DFT results

gas-phase reaction GaH2(hmds) → GaH + SiMe3(NHSiMe3), hmds: bis(trimethylsilyl)amido; r²SCAN-D4//PBE0-D3(BJ) (remark: not checked against measurements); heat of reaction at 298 K (ΔH, negative if exothermic): 127.9 kJ mol⁻¹
gas-phase reaction CH3NCO → CH3N + CO; optB88-vdW//PBE0-D3(BJ) (remark: not checked against measurements); ΔH_rxn at 298 K: 339.5 kJ mol⁻¹
gas-phase formation of InHF₂ and SiH₃SiH₂F from InF₃ and Si₂H₆ via ligand exchange; PW6B95-D3(BJ)//ωB97X-D3(BJ) (remark: not checked against measurements); heat of reaction ΔH at 298 K: -101.9 kJ mol⁻¹
the gas-phase reaction ZnMe(iPr) → ZnHMe + propene; ωB97M(2)//PBE0-D3(BJ) (remark: not checked against measurements); heat of reaction at 298 K (ΔH, negative if exothermic): 84.6 kJ mol⁻¹
gas-phase reaction Ru(C2H5)Cp(CO) + Si(OH)(OSiH3)3 → RuH(OSi(OSiH3)3)(C2H5)Cp(CO), second reactant: a molecular model of a lone silanol; surface modeled: silica; ωB97M-V//ωB97X-D3(BJ) (remark: not checked against measurements; a species has a lower, rearranged form); heat of reaction ΔH at 298 K: 18.7 kJ mol⁻¹; free enthalpy of reaction ΔrG at 100 °C and 1 bar: 104.3 kJ mol⁻¹; free enthalpy of reaction ΔrG at 200 °C and 1 bar: 127.7 kJ mol⁻¹; free enthalpy of reaction ΔrG at 300 °C and 1 bar: 151.0 kJ mol⁻¹; free enthalpy of reaction ΔrG at 400 °C and 1 bar: 174.2 kJ mol⁻¹
gas-phase reaction Ge(dmamp)2 + HF → GeF(dmamp) + Hdmamp, dmamp: 1-dimethylamino-2-methyl-2-propoxo; ωB97M-V//PBE0-D3(BJ) (remark: not checked against measurements); heat of reaction at 298 K (ΔH, negative if exothermic): -33.2 kJ mol⁻¹; reaction Gibbs energy, ΔrG, at T = 298 K and p = 1 bar: -51 kJ mol⁻¹; reaction Gibbs energy, ΔrG, at T = 500 K and p = 1 bar: -65 kJ mol⁻¹; reaction Gibbs energy, ΔrG, at T = 700 K and p = 1 bar: -78 kJ mol⁻¹
gas-phase reaction Te(iPr)2 + NH3 → Te(iPr)(NH2) + C3H8; r²SCAN-D4//PBE0-D3(BJ) (remark: not checked against measurements); heat of reaction at 298 K (ΔH, negative if exothermic): 19.0 kJ mol⁻¹
gas-phase reaction SnH3(NHMe) → SnH2 + MeNH2; r²SCAN-D4//PBE0-D3(BJ) (remark: not checked against measurements); heat of reaction at 298 K (ΔH, negative if exothermic): 74.6 kJ mol⁻¹
formation of Hf(SiCl₃)Cl₃ from HfCl₄ and SiCl₂ via gas-phase insertion; r²SCAN-D4//ωB97X-D3(BJ) (remark: the same calculation in ωB97M-V missed its lab check on transition metals' reaction enthalpies; the bond is only partly broken in the product); heat of reaction ΔH at 298 K: -49.4 kJ mol⁻¹
the gas-phase reaction Al(N(CH3)2)3 → Al(N(CH3)2) + CH3N(CH3)N(CH3)CH3; optB88-vdW//PBE0-D3(BJ) (remark: not checked against measurements); ΔH_rxn at 298 K: 337.6 kJ mol⁻¹
gas-phase reaction TaF4(NEt2) → TaF4(NHEt) + C2H4; ωB97M(2)//PBE0-D3(BJ) (remark: not checked against measurements); heat of reaction at 298 K (ΔH, negative if exothermic): 79.5 kJ mol⁻¹
gas-phase reaction Zr(N(CH3)2)3Cp → Zr(N(CH3)2)2Cp + N(CH3)2; ωB97M(2)//PBE0-D3(BJ) (remark: not checked against measurements); ΔH_rxn at 298 K: 352.6 kJ mol⁻¹
the gas-phase reaction GaMe2(nBu) → GaHMe2 + C4H8, C4H8: 1-butene; r²SCAN-D4//PBE0-D3(BJ) (remark: not checked against measurements); heat of reaction at 298 K (ΔH, negative if exothermic): 107.9 kJ mol⁻¹
gas-phase reaction NbBr5 → NbBr4 + Br; RPBE//PBE0-D3(BJ) (remark: not checked against measurements); ΔH_rxn at 298 K: 203.0 kJ mol⁻¹
gas-phase abstraction Rh(EtCp)(chd) + H → Rh(cyclo[C(CHCH3)CHCHCHCH])(chd) + H2, chd: 1,3-cyclohexadiene; ωB97M-V//ωB97X-D3(BJ) (remark: this method missed its lab check on transition metals' reaction enthalpies); heat of reaction ΔH at 298 K: -57.4 kJ mol⁻¹; free enthalpy of reaction ΔrG at 100 °C and 1 bar: -70.7 kJ mol⁻¹; free enthalpy of reaction ΔrG at 200 °C and 1 bar: -74.3 kJ mol⁻¹; free enthalpy of reaction ΔrG at 300 °C and 1 bar: -77.9 kJ mol⁻¹; free enthalpy of reaction ΔrG at 400 °C and 1 bar: -81.6 kJ mol⁻¹
the gas-phase ligand exchange TaCl5 + Al(CH3)3 → Ta(CH3)Cl4 + Al(CH3)2Cl; r²SCAN-D4//ωB97X-D3(BJ) (remark: not checked against measurements); heat of reaction ΔH at 298 K: -40.3 kJ mol⁻¹